Q: What does r2SCAN give for Ta₃BC₂ in Pmmn?
A: The net magnetization is 0.0 μB/atom.

Q: What does r2SCAN+rVV10 give for Cu2SeO6 in C2/m?
A: The net magnetization is 0.1 μB/atom.

Q: What does r2SCAN+D4 give for HgSe in P3̄m1?
A: The net magnetization is 0.0 μB/atom.

Q: What does r2SCAN give for TiW₃Mn₄ in P4̄m2?
A: The net magnetization is 0.0 μB/atom.

Q: What does r2SCAN give for PrPt₂ in Fd3̄m (remark: 4f moments left out)?
A: The net magnetization is 0.0 μB/atom.

Task: estimate the r2SCAN+rVV10 result for Cu2CSe3 in P1.
Answer: net magnetization 0.0 μB/atom

Task: estimate the r2SCAN result for YNi₂ in Cmcm.
Answer: net magnetization 0.0 μB/atom

Task: estimate the r2SCAN+rVV10 result for IrO₂ in P3̄m1 (remark: the magnetic order is undecided).
Answer: net magnetization 0.1 μB/atom

Task: estimate the PBEsol result for Mn₂CuBe₇Al₂ in R3̄m.
Answer: net magnetization 0.1 μB/atom

Q: What does r2SCAN give for Mo3Ge2 in P4132?
A: The net magnetization is 0.0 μB/atom.

Q: What does r2SCAN+U give for TiO(OH) in Pnma?
A: The net magnetization is 0.0 μB/atom.

Q: What does r2SCAN give for BaVC in Cm (remark: the magnetic order is undecided)?
A: The net magnetization is 0.0 μB/atom.

Task: estimate the r2SCAN result for W2SiO6 in P-3m1.
Answer: net magnetization 0.0 μB/atom

Task: estimate the r2SCAN result for Ru₂WO₆ in P2₁/c.
Answer: net magnetization 0.1 μB/atom

Q: What does r2SCAN give for SrRu₂O₄ in I4/mmm?
A: The net magnetization is 0.0 μB/atom.

Task: estimate the r2SCAN result for FeSi₃ in Cmce (remark: the magnetic order is undecided).
Answer: net magnetization 0.0 μB/atom

Task: estimate the r2SCAN result for LaGaO₂ in P2₁.
Answer: net magnetization 0.0 μB/atom

Task: estimate the r2SCAN+rVV10 result for MoH₂F₈ in P1.
Answer: net magnetization 0.0 μB/atom

Task: estimate the r2SCAN+U result for CaFeO₂ in P4̄2₁m.
Answer: net magnetization 0.0 μB/atom

Q: What does r2SCAN give for Sc₄Si₃ in Pnma?
A: The net magnetization is 0.2 μB/atom.

Task: estimate the r2SCAN+rVV10 result for MnGeS₃ in P6₃/mmc.
Answer: net magnetization 0.0 μB/atom

Q: What does r2SCAN give for Zr₂GeN₄ in Pmma?
A: The net magnetization is 0.0 μB/atom.

Q: What does r2SCAN+rVV10 give for NbCo2 in P4/mmm (remark: the magnetic order is undecided)?
A: The net magnetization is 1.0 μB/atom.

Task: estimate the r2SCAN result for Mg3SbN in R-3m.
Answer: net magnetization 0.0 μB/atom

Q: What does r2SCAN+rVV10 give for CdMoTe₂ in Cm?
A: The net magnetization is 0.0 μB/atom.

Task: estimate the r2SCAN result for MnOs in Pm3̄m (remark: the magnetic order is undecided).
Answer: net magnetization 1.5 μB/atom

Q: What does r2SCAN+rVV10 give for Rb2SrMn4P4 in R-3m?
A: The net magnetization is 0.0 μB/atom.

Q: What does r2SCAN give for ZrPd₃ in Pm3̄m?
A: The net magnetization is 0.0 μB/atom.

Q: What does r2SCAN give for Ba₃YInSb₄ in Pnnm?
A: The net magnetization is 0.0 μB/atom.

Task: estimate the r2SCAN result for Ti₂Zn₃Sn in Cmmm (remark: the magnetic order is undecided).
Answer: net magnetization 0.0 μB/atom

Q: What does r2SCAN give for AlTiN in R3m?
A: The net magnetization is 0.0 μB/atom.

Q: What does r2SCAN+rVV10 give for Mg₂Fe₂Se₅ in Pbcm?
A: The net magnetization is 0.0 μB/atom.